N2ScY in P4/mmm, no. 123; AM05 (remark: doubtful: it includes the strain energy of another functional's geometry); energy of mixing from ScN and YN in the Fm-3m structure 91.54 meV/atom
In4GaSb5 in Imm2, (100) surface, 6.8 Å film; PET-MAD-S 1.6 (machine-learned potential); surface energy 0.50 J/m²
Fe2PdPt (110) surface in Pmmm, no. 47, 6.5 Å film; DFT (PBEsol) (remark: doubtful: differences from other cells or methods may come from unequal k-meshes, smearings or other settings); largest spin moment on one atom 3.064 μB
MoO6W in Pmc21, no. 26, two-dimensional (2D) nanosheet, 2 layers; r2SCAN+rVV10 (remark: doubtful); ionization potential 9.13 eV
W2MoCrN4 in Cm, C substituting for N (next to 3 Cr and 3 W), 1 in 12; PBE+rVV10L; density of states within about 0.4 eV of the Fermi level 0.559 states/eV per atom; spin polarisation near the Fermi level 11.87 %; largest spin moment on one atom 1.062 μB
InN3ScY (100) surface in C2/m, no. 12, 14.7 Å film; DFT (r2SCAN); surface energy 2.47 J/m²
delafossite CuScO2 in R-3m, neutral Cu vacancy, 28-atom cell; PBE+U (remark: doubtful); net spin moment of the cell 1 μB; largest spin moment on one atom 0.146 μB
α-Fe (001) surface, 4.3 Å film; DFT (PBE); density of states within about 0.2 eV of the Fermi level 1.225 states/eV per atom; spin polarisation near the Fermi level -69.73 %; largest spin moment on one atom 2.927 μB